Calculated properties

Compound & Space group & Functional & Remark & Mixing enthalpy with respect to P21/m YWAs3 and P21/m YMoAs3 [meV atom⁻¹] \\
\hline
Y2MoWAs6 & Pm & HSE06 & doubtful: it includes the strain energy of another functional's geometry & 1.297 \\